With HSEsol, we obtain for YPSe4 [P-1] a calculated smallest direct gap of 2.201 eV.
Calculations on Al₄Ir₅Ge [P4/mmm] (-1% strain applied along the [110] axis) with GGA-PBEsol yield a density of states within about 0.2 eV of the Fermi level of 0.315 states/eV per atom and a uniaxial stress, positive in tension of -1.324 GPa.
Calculations on Pd₃PtW₂ [Pmm2] with PET-OMAD-S (machine-learned potential) yield an energy of formation of -0.20 eV per atom.
With GGA-PBEsol, we obtain for HfYNO₂ [I2₁2₁2₁] (remark: doubtful: two programs disagree under PBEsol) a highest zone-centre vibration of the computed cell of 840.8 cm⁻¹.
Calculations on SnAg₂Ba [R3̄m] with GGA-PBEsol yield a volume of 27.5 Å³ per atom.
Calculations on chalcopyrite zinc tin arsenide ((001) plane strained biaxially by +1%) with GGA-PBEsol yield a lowest optical phonon at the zone centre (negative if imaginary) of 59.88 cm⁻¹.
With WC, we obtain for MgCaSe₂ [P4/mmm] ((100)-plane biaxial strain: -1.5%, cell clamped out of plane) a calculated band gap of 1.31 eV.
With evGW0@PBEsol, we obtain for ScBaSiF [P4/nmm] ((100) plane strained biaxially by +0.75%) a calculated smallest direct gap of 1.811 eV.
Calculations on Al₄V₄NbTa₃ [Pmm2] with r²SCAN yield an energy of formation of -0.25 eV per atom.
Calculations on Sb₂Se₂Te [R3m] (+0.5% strain applied along the [0001] axis) with r2SCAN0 (remark: doubtful: the step to a band edge, which was taken from another method's bands, may not hold here) yield a calculated smallest direct gap of 0.886 eV.
With DFT-LDA, we obtain for B2 FeV a density of states within about 0.2 eV of the Fermi level of 1.474 states/eV per atom, a mean Fermi velocity of 2.638 10⁵ m/s, a spin polarisation near the Fermi level of 56.20 % and a largest spin moment on one atom of 0.710 μB. Experimentally, it has an ordered moment of 1.14 μB (CsCl type, ordered, for Fe, approximate, derived from sublattice moments of 80% ordered sample).
With rVV10, we obtain for δ-gallium selenide (-1% strain applied along the [11̄00] axis) a lowest optical phonon at the zone centre (negative if imaginary) of 12.05 cm⁻¹.